Relaxed structures from a DFT study of S on Pt's site at the 1/2⟨110⟩ 60° dislocation in Pt (Fm-3m)

They can include metastable forms and reference structures, such as a clean host or a free molecule. Learned potentials proposed many of the starting structures, and made any amorphous part.

The defect in the dipole's cell (Pt629S), relaxed in PBEsol with the first 423 atoms held:
630
Lattice="42.2779 0 -0.6929 1.1936 27.1104 0.6847 0 0 8.3149" pbc="T T T"
Pt 24.826 0.915 -0.37
Pt 19.886 1.14 -0.294
Pt 26.504 3.087 -0.287
Pt 40.86 10.074 -0.264
Pt 42.398 12.442 -0.335
Pt 14.929 1.365 -0.198
Pt 28.166 5.28 -0.194
Pt 23.306 5.441 -0.23
Pt 25.012 7.633 -0.173
Pt 39.349 7.726 -0.17
Pt 36.134 9.88 -0.16
Pt 41.211 3.319 -0.053
Pt 33.006 5.25 -0.098
Pt 37.839 5.403 -0.083
Pt 29.799 7.508 -0.136
Pt 34.577 7.553 -0.115
Pt 31.403 9.778 -0.118
Pt 26.667 9.852 -0.117
Pt 28.278 12.093 -0.078
Pt 23.578 12.271 -0.046
Pt 25.168 14.496 0.01
Pt 20.491 14.74 0.061
Pt 22.11 16.962 0.119
Pt 6.497 8.136 0.16
Pt 23.827 19.183 0.162
Pt 19.104 19.406 0.208
Pt 20.867 21.591 0.25
Pt 3.283 10.302 0.276
Pt 22.611 23.738 0.27
Pt 24.325 25.874 0.278
Pt 1.832 7.935 0.397
Pt 19.376 26.111 0.375
Pt 3.902 3.552 0.641
Pt 0.425 5.613 0.55
Pt 2.385 1.282 0.67
Pt 5.384 5.79 0.67
Pt 7.409 1.505 0.841
Pt 22.359 1.022 1.047
Pt 17.409 1.259 1.143
Pt 24.053 3.176 1.091
Pt 12.444 1.446 1.191
Pt 19.124 3.394 1.151
Pt 9.064 3.68 1.159
Pt 30.59 5.237 1.244
Pt 25.738 5.352 1.16
Pt 20.866 5.542 1.173
Pt 15.929 5.752 1.247
Pt 27.405 7.556 1.227
Pt 22.625 7.728 1.214
Pt 41.734 7.829 1.162
Pt 38.498 9.97 1.181
Pt 14.135 3.605 1.255
Pt 35.419 5.313 1.308
Pt 40.266 5.507 1.277
Pt 10.762 5.854 1.346
Pt 32.19 7.507 1.269
Pt 36.963 7.631 1.253
Pt 17.899 7.949 1.26
Pt 13.284 8.148 1.343
Pt 29.034 9.793 1.27
Pt 33.769 9.811 1.255
Pt 24.306 9.941 1.27
Pt 19.616 10.17 1.302
Pt 25.925 12.167 1.324
Pt 8.763 8.133 1.436
Pt 14.958 10.408 1.369
Pt 21.236 12.392 1.36
Pt 16.558 12.638 1.411
Pt 22.828 14.614 1.423
Pt 7.009 26.345 1.436
Pt 10.299 10.499 1.458
Pt 11.866 12.784 1.473
Pt 18.149 14.861 1.467
Pt 13.451 15.044 1.499
Pt 8.742 15.061 1.545
Pt 24.44 16.837 1.476
Pt 19.773 17.083 1.526
Pt 15.062 17.283 1.539
Pt 10.327 17.362 1.539
Pt 7.154 19.589 1.536
Pt 8.726 21.892 1.52
Pt 5.439 24.047 1.453
Pt 5.625 10.413 1.583
Pt 7.17 12.741 1.56
Pt 4.032 14.919 1.631
Pt 5.595 17.263 1.58
Pt 21.477 19.298 1.577
Pt 16.719 19.502 1.596
Pt 11.931 19.631 1.558
Pt 23.322 21.483 1.603
Pt 13.566 21.857 1.617
Pt 10.327 24.161 1.561
Pt 4.186 8.041 1.68
Pt 0.937 10.184 1.742
Pt 2.468 12.557 1.679
Pt 18.426 21.693 1.653
Pt 20.14 23.853 1.695
Pt 15.229 24.049 1.711
Pt 21.849 25.993 1.715
Pt 11.971 26.372 1.709
Pt 16.908 26.219 1.792
Pt 2.878 5.714 1.933
Pt 1.406 3.435 2.005
Pt 4.893 1.414 2.082
Pt 6.46 3.672 2.175
Pt 24.826 0.915 2.402
Pt 42.398 12.442 2.437
Pt 19.886 1.14 2.478
Pt 9.943 1.492 2.474
Pt 26.504 3.087 2.484
Pt 21.594 3.28 2.498
Pt 23.306 5.441 2.541
Pt 40.859 10.074 2.507
Pt 14.929 1.365 2.573
Pt 16.637 3.508 2.587
Pt 28.166 5.28 2.577
Pt 18.411 5.65 2.59
Pt 8.079 5.824 2.644
Pt 29.799 7.508 2.636
Pt 25.012 7.633 2.599
Pt 39.349 7.726 2.602
Pt 20.252 7.835 2.617
Pt 36.134 9.88 2.612
Pt 41.211 3.319 2.719
Pt 11.615 3.668 2.662
Pt 33.006 5.25 2.674
Pt 37.839 5.403 2.688
Pt 13.394 5.828 2.683
Pt 34.577 7.553 2.657
Pt 15.576 8.061 2.684
Pt 31.403 9.778 2.654
Pt 26.667 9.852 2.654
Pt 21.955 10.049 2.667
Pt 17.285 10.295 2.717
Pt 28.278 12.093 2.694
Pt 23.578 12.271 2.726
Pt 11.017 8.177 2.773
Pt 12.629 10.482 2.798
Pt 18.898 12.518 2.77
Pt 14.214 12.732 2.826
Pt 25.168 14.496 2.782
Pt 20.491 14.74 2.833
Pt 4.534 26.236 2.789
Pt 6.497 8.136 2.932
Pt 7.97 10.47 2.898
Pt 9.519 12.784 2.899
Pt 15.803 14.967 2.87
Pt 11.096 15.078 2.904
Pt 22.11 16.962 2.891
Pt 17.423 17.193 2.923
Pt 7.96 17.331 2.938
Pt 12.695 17.344 2.923
Pt 23.827 19.183 2.934
Pt 4.767 19.512 2.939
Pt 9.541 19.634 2.925
Pt 6.312 21.83 2.886
Pt 11.142 21.902 2.95
Pt 7.883 24.131 2.87
Pt 9.486 26.403 2.935
Pt 3.283 10.302 3.048
Pt 4.817 12.664 3.001
Pt 6.387 15.004 2.968
Pt 19.104 19.406 2.98
Pt 14.325 19.58 2.967
Pt 20.867 21.591 3.021
Pt 15.994 21.783 3.035
Pt 22.611 23.738 3.042
Pt 12.779 24.121 3.044
Pt 24.325 25.874 3.05
Pt 17.681 23.958 3.103
Pt 19.376 26.111 3.147
Pt 1.832 7.935 3.169
Pt 14.443 26.308 3.173
Pt 0.425 5.613 3.322
Pt 2.385 1.282 3.441
Pt 3.902 3.552 3.412
Pt 5.385 5.79 3.442
Pt 7.409 1.505 3.613
Pt 22.359 1.022 3.818
Pt 17.409 1.259 3.915
Pt 24.053 3.176 3.863
Pt 19.124 3.394 3.923
Pt 9.064 3.68 3.931
Pt 25.738 5.352 3.931
Pt 20.866 5.543 3.944
Pt 41.734 7.829 3.933
Pt 12.444 1.446 3.963
Pt 14.135 3.605 4.027
Pt 30.59 5.237 4.016
Pt 40.266 5.507 4.048
Pt 15.929 5.752 4.018
Pt 32.19 7.507 4.04
Pt 27.405 7.556 3.998
Pt 36.963 7.631 4.025
Pt 22.625 7.728 3.986
Pt 17.9 7.949 4.032
Pt 29.034 9.793 4.042
Pt 33.769 9.811 4.026
Pt 24.306 9.941 4.042
Pt 38.498 9.97 3.953
Pt 35.419 5.313 4.079
Pt 10.763 5.854 4.118
Pt 13.284 8.148 4.114
Pt 19.616 10.17 4.074
Pt 14.958 10.408 4.14
Pt 25.925 12.167 4.095
Pt 21.236 12.392 4.132
Pt 8.763 8.133 4.208
Pt 10.299 10.499 4.23
Pt 16.558 12.638 4.183
Pt 11.866 12.784 4.245
Pt 22.828 14.614 4.195
Pt 18.149 14.861 4.239
Pt 24.44 16.837 4.247
Pt 5.439 24.047 4.225
Pt 7.009 26.345 4.208
Pt 7.17 12.741 4.331
Pt 13.451 15.044 4.271
Pt 8.742 15.061 4.316
Pt 19.773 17.083 4.298
Pt 15.062 17.283 4.311
Pt 10.327 17.362 4.311
Pt 21.477 19.298 4.349
Pt 7.153 19.589 4.308
Pt 11.931 19.631 4.33
Pt 8.726 21.892 4.292
Pt 10.327 24.161 4.332
Pt 5.625 10.413 4.355
Pt 2.468 12.557 4.45
Pt 4.032 14.919 4.403
Pt 5.595 17.263 4.352
Pt 16.719 19.502 4.367
Pt 23.322 21.483 4.375
Pt 18.426 21.693 4.425
Pt 13.566 21.857 4.389
Pt 4.186 8.041 4.452
Pt 0.937 10.184 4.514
Pt 20.14 23.853 4.467
Pt 15.229 24.049 4.482
Pt 21.849 25.992 4.487
Pt 11.971 26.372 4.48
Pt 16.908 26.219 4.564
Pt 2.878 5.714 4.705
Pt 1.406 3.435 4.777
Pt 4.894 1.414 4.854
Pt 6.46 3.672 4.947
Pt 24.826 0.915 5.174
Pt 19.886 1.14 5.25
Pt 9.943 1.492 5.246
Pt 42.398 12.442 5.208
Pt 14.929 1.365 5.345
Pt 26.504 3.087 5.256
Pt 21.594 3.28 5.27
Pt 28.166 5.28 5.349
Pt 23.306 5.441 5.313
Pt 40.859 10.074 5.279
Pt 16.638 3.508 5.359
Pt 11.615 3.668 5.433
Pt 33.006 5.25 5.445
Pt 18.412 5.65 5.362
Pt 8.079 5.824 5.416
Pt 29.799 7.508 5.408
Pt 25.012 7.633 5.37
Pt 34.577 7.553 5.428
Pt 39.349 7.726 5.373
Pt 20.252 7.835 5.389
Pt 31.403 9.778 5.425
Pt 26.667 9.852 5.426
Pt 36.134 9.88 5.384
Pt 21.955 10.049 5.439
Pt 41.211 3.319 5.491
Pt 37.839 5.403 5.46
Pt 13.394 5.828 5.455
Pt 15.576 8.061 5.456
Pt 11.017 8.177 5.545
Pt 17.285 10.295 5.489
Pt 28.278 12.093 5.466
Pt 23.578 12.271 5.498
Pt 18.898 12.518 5.542
Pt 12.629 10.482 5.569
Pt 14.214 12.732 5.597
Pt 25.168 14.495 5.554
Pt 20.491 14.74 5.604
Pt 15.803 14.967 5.641
Pt 7.883 24.131 5.642
Pt 4.534 26.236 5.56
Pt 6.497 8.136 5.703
Pt 7.97 10.47 5.67
Pt 9.519 12.784 5.67
Pt 6.387 15.004 5.739
Pt 11.096 15.078 5.675
Pt 22.11 16.962 5.663
Pt 17.423 17.193 5.695
Pt 7.96 17.331 5.71
Pt 12.695 17.344 5.695
Pt 23.827 19.183 5.705
Pt 4.767 19.512 5.711
Pt 9.541 19.634 5.697
Pt 14.325 19.58 5.739
Pt 6.312 21.83 5.658
Pt 11.142 21.902 5.722
Pt 9.486 26.403 5.706
Pt 3.283 10.302 5.819
Pt 4.817 12.664 5.772
Pt 19.104 19.406 5.751
Pt 20.867 21.591 5.793
Pt 15.994 21.783 5.807
Pt 22.61 23.738 5.813
Pt 12.779 24.121 5.815
Pt 24.325 25.874 5.822
Pt 1.832 7.935 5.94
Pt 17.68 23.958 5.875
Pt 19.376 26.111 5.919
Pt 14.443 26.308 5.944
Pt 0.425 5.613 6.093
Pt 2.385 1.282 6.213
Pt 3.902 3.552 6.184
Pt 5.385 5.79 6.213
Pt 7.409 1.505 6.384
Pt 22.359 1.022 6.59
Pt 24.053 3.176 6.634
Pt 17.409 1.259 6.687
Pt 12.444 1.446 6.735
Pt 19.124 3.394 6.695
Pt 9.064 3.68 6.702
Pt 25.738 5.352 6.703
Pt 20.866 5.543 6.716
Pt 41.734 7.829 6.705
Pt 38.498 9.97 6.725
Pt 14.135 3.605 6.798
Pt 30.59 5.237 6.788
Pt 40.266 5.507 6.82
Pt 15.929 5.752 6.79
Pt 32.19 7.507 6.812
Pt 27.405 7.556 6.77
Pt 36.963 7.631 6.797
Pt 22.625 7.728 6.758
Pt 17.9 7.949 6.803
Pt 29.034 9.793 6.814
Pt 33.769 9.811 6.798
Pt 24.306 9.941 6.814
Pt 19.616 10.17 6.846
Pt 35.419 5.313 6.851
Pt 10.762 5.854 6.889
Pt 13.284 8.148 6.886
Pt 14.958 10.408 6.912
Pt 25.925 12.167 6.867
Pt 21.236 12.392 6.904
Pt 8.763 8.133 6.98
Pt 10.299 10.499 7.002
Pt 16.558 12.638 6.954
Pt 11.866 12.784 7.017
Pt 22.828 14.614 6.966
Pt 18.149 14.861 7.011
Pt 13.451 15.044 7.042
Pt 24.44 16.837 7.019
Pt 5.439 24.047 6.996
Pt 7.009 26.345 6.979
Pt 5.625 10.413 7.126
Pt 7.17 12.741 7.103
Pt 8.742 15.061 7.088
Pt 19.773 17.083 7.07
Pt 5.595 17.263 7.123
Pt 15.062 17.283 7.083
Pt 10.327 17.362 7.083
Pt 21.477 19.298 7.12
Pt 16.719 19.502 7.139
Pt 7.153 19.589 7.08
Pt 11.931 19.631 7.101
Pt 23.322 21.483 7.147
Pt 8.726 21.892 7.063
Pt 10.327 24.161 7.104
Pt 4.186 8.041 7.224
Pt 2.468 12.557 7.222
Pt 4.032 14.919 7.174
Pt 18.426 21.693 7.196
Pt 13.566 21.857 7.16
Pt 20.14 23.853 7.239
Pt 0.937 10.184 7.286
Pt 15.229 24.049 7.254
Pt 21.849 25.992 7.259
Pt 16.908 26.219 7.336
Pt 11.971 26.372 7.252
Pt 1.406 3.435 7.549
Pt 2.878 5.714 7.477
Pt 4.893 1.414 7.625
Pt 6.46 3.672 7.718
Pt 9.943 1.492 8.018
Pt 21.594 3.28 8.042
Pt 16.637 3.508 8.131
Pt 18.411 5.65 8.134
Pt 11.615 3.668 8.205
Pt 8.079 5.824 8.187
Pt 13.393 5.828 8.227
Pt 20.252 7.835 8.16
Pt 15.576 8.061 8.227
Pt 21.955 10.049 8.211
Pt 11.017 8.177 8.317
Pt 17.285 10.295 8.261
Pt 12.629 10.482 8.341
Pt 18.898 12.518 8.314
Pt 4.533 26.236 8.332
Pt 7.97 10.47 8.442
Pt 14.214 12.732 8.369
Pt 9.519 12.784 8.442
Pt 15.803 14.967 8.413
Pt 11.096 15.078 8.447
Pt 6.312 21.83 8.429
Pt 7.883 24.131 8.414
Pt 4.817 12.664 8.544
Pt 6.387 15.004 8.511
Pt 17.423 17.193 8.467
Pt 7.96 17.331 8.482
Pt 12.695 17.344 8.467
Pt 4.767 19.512 8.483
Pt 9.541 19.634 8.468
Pt 14.325 19.58 8.511
Pt 11.142 21.902 8.493
Pt 9.485 26.403 8.478
Pt 15.994 21.783 8.578
Pt 17.68 23.958 8.647
Pt 12.779 24.121 8.587
Pt 14.443 26.308 8.716
Pt 29.759 0.783 -0.312
Pt 39.271 14.577 -0.257
Pt 31.406 2.987 -0.152
Pt 37.7 12.218 -0.208
Pt 32.986 12.075 -0.12
Pt 34.565 14.393 -0.136
Pt 34.729 0.797 -0.032
Pt 39.687 1.03 0.013
Pt 36.296 3.094 -0.033
Pt 29.861 14.352 -0.047
Pt 31.439 16.633 -0.031
Pt 33.033 18.982 -0.017
Pt 26.774 16.728 0.057
Pt 28.474 18.987 0.085
Pt 30.782 21.283 0.083
Pt 25.785 21.379 0.175
Pt 27.591 23.545 0.176
Pt 32.645 23.486 0.196
Pt 29.286 25.712 0.226
Pt 34.311 25.665 0.512
Pt 39.345 25.859 0.747
Pt 37.773 23.537 0.751
Pt 42.781 23.821 0.781
Pt 41.281 21.536 0.862
Pt 27.289 0.837 1.016
Pt 39.904 19.216 1.029
Pt 28.952 3.025 1.139
Pt 40.053 12.327 1.116
Pt 41.615 14.704 1.062
Pt 38.464 16.834 1.141
Pt 32.248 0.753 1.224
Pt 35.343 12.132 1.227
Pt 36.921 14.468 1.19
Pt 35.333 18.985 1.246
Pt 33.853 3.012 1.316
Pt 30.631 12.06 1.291
Pt 32.211 14.346 1.299
Pt 33.778 16.645 1.295
Pt 37.208 0.909 1.404
Pt 42.17 1.153 1.379
Pt 38.748 3.203 1.355
Pt 27.513 14.405 1.369
Pt 29.106 16.656 1.402
Pt 30.766 18.952 1.426
S 35.429 21.293 1.44
Pt 2.041 26.108 1.412
Pt 26.163 19.065 1.511
Pt 28.252 21.305 1.518
Pt 33.163 21.272 1.532
Pt 3.892 21.743 1.506
Pt 30.103 23.496 1.535
Pt 2.384 19.422 1.593
Pt 25.095 23.63 1.608
Pt 26.803 25.778 1.625
Pt 0.876 17.075 1.687
Pt 31.791 25.669 1.682
Pt 35.246 23.537 1.917
Pt 36.857 25.735 2.083
Pt 41.829 25.979 2.126
Pt 38.817 21.423 2.23
Pt 40.292 23.697 2.18
Pt 42.28 19.323 2.339
Pt 29.758 0.782 2.459
Pt 39.27 14.58 2.51
Pt 40.804 16.962 2.453
Pt 37.596 19.059 2.54
Pt 31.406 2.986 2.62
Pt 37.7 12.217 2.561
Pt 34.564 14.382 2.636
Pt 36.126 16.694 2.612
Pt 34.726 0.798 2.741
Pt 36.294 3.094 2.74
Pt 32.986 12.073 2.652
Pt 29.86 14.351 2.725
Pt 31.436 16.62 2.742
Pt 39.685 1.029 2.786
Pt 26.774 16.728 2.828
Pt 33.03 18.928 2.765
Pt 2.981 23.942 2.839
Pt 28.474 18.985 2.856
Pt 30.736 21.274 2.887
Pt 25.776 21.377 2.948
Pt 1.459 21.643 2.915
Pt 27.586 23.543 2.949
Pt 3.233 17.175 3.012
Pt 32.628 23.489 3.01
Pt 29.287 25.708 2.997
Pt 1.682 14.815 3.077
Pt 34.317 25.662 3.308
Pt 36.317 21.303 3.528
Pt 37.797 23.573 3.515
Pt 39.34 25.852 3.522
Pt 41.311 21.537 3.642
Pt 42.792 23.825 3.553
Pt 27.286 0.838 3.786
Pt 41.614 14.702 3.833
Pt 39.919 19.213 3.807
Pt 28.95 3.026 3.91
Pt 40.052 12.328 3.887
Pt 38.469 16.816 3.925
Pt 32.239 0.759 3.995
Pt 35.342 12.129 3.999
Pt 36.921 14.454 3.965
Pt 35.27 18.951 4.044
Pt 33.853 3.013 4.089
Pt 38.746 3.201 4.126
Pt 30.63 12.058 4.063
Pt 32.21 14.342 4.073
Pt 27.513 14.404 4.142
Pt 33.774 16.634 4.075
Pt 37.198 0.899 4.174
Pt 42.169 1.154 4.151
Pt 29.104 16.653 4.175
Pt 30.753 18.949 4.202
Pt 2.044 26.109 4.183
Pt 26.164 19.066 4.284
Pt 28.252 21.302 4.299
Pt 33.512 21.296 4.297
Pt 3.893 21.743 4.277
Pt 30.084 23.491 4.315
Pt 2.385 19.422 4.362
Pt 25.092 23.629 4.38
Pt 26.801 25.777 4.396
Pt 0.877 17.074 4.459
Pt 31.778 25.669 4.458
Pt 35.228 23.451 4.743
Pt 36.825 25.713 4.856
Pt 41.831 25.982 4.897
Pt 38.85 21.43 5.016
Pt 40.313 23.702 4.955
Pt 42.286 19.32 5.114
Pt 29.752 0.788 5.229
Pt 40.809 16.961 5.225
Pt 37.7 12.211 5.334
Pt 39.271 14.572 5.285
Pt 37.567 19.088 5.305
Pt 31.405 2.988 5.391
Pt 32.985 12.074 5.425
Pt 34.563 14.382 5.413
Pt 36.125 16.699 5.387
Pt 34.724 0.792 5.512
Pt 36.294 3.092 5.511
Pt 29.862 14.352 5.497
Pt 31.438 16.631 5.515
Pt 33.011 18.98 5.534
Pt 39.683 1.029 5.557
Pt 26.772 16.727 5.6
Pt 28.472 18.985 5.63
Pt 30.856 21.284 5.64
Pt 2.987 23.945 5.611
Pt 25.776 21.377 5.722
Pt 1.475 21.644 5.688
Pt 27.581 23.542 5.722
Pt 1.682 14.815 5.849
Pt 3.233 17.175 5.783
Pt 32.634 23.468 5.768
Pt 29.28 25.712 5.769
Pt 34.297 25.662 6.058
Pt 36.371 21.347 6.331
Pt 37.805 23.581 6.303
Pt 42.794 23.825 6.327
Pt 39.337 25.852 6.292
Pt 41.32 21.536 6.409
Pt 27.287 0.84 6.559
Pt 41.614 14.702 6.606
Pt 39.909 19.218 6.579
Pt 28.951 3.027 6.684
Pt 40.052 12.324 6.659
Pt 36.92 14.458 6.735
Pt 38.47 16.816 6.682
Pt 32.242 0.757 6.767
Pt 30.631 12.059 6.835
Pt 35.342 12.13 6.773
Pt 32.211 14.349 6.845
Pt 33.774 16.661 6.843
Pt 35.274 19.009 6.811
Pt 37.2 0.902 6.945
Pt 42.17 1.154 6.922
Pt 33.853 3.012 6.859
Pt 38.746 3.203 6.897
Pt 27.513 14.404 6.913
Pt 29.105 16.655 6.946
Pt 30.756 18.956 6.972
Pt 33.599 21.31 7.021
Pt 3.895 21.744 7.049
Pt 2.043 26.11 6.955
Pt 26.164 19.066 7.055
Pt 2.386 19.423 7.137
Pt 28.277 21.306 7.058
Pt 30.095 23.497 7.076
Pt 0.878 17.074 7.231
Pt 25.093 23.63 7.153
Pt 31.777 25.677 7.221
Pt 26.802 25.779 7.169
Pt 35.249 23.471 7.48
Pt 36.833 25.718 7.633
Pt 40.288 23.693 7.727
Pt 41.829 25.979 7.669
Pt 38.803 21.423 7.793
Pt 42.281 19.324 7.884
Pt 40.805 16.963 7.995
Pt 36.127 16.718 8.145
Pt 37.579 19.101 8.062
Pt 2.983 23.942 8.384
Pt 1.467 21.642 8.465
Pt 1.682 14.815 8.621
Pt 3.234 17.175 8.555
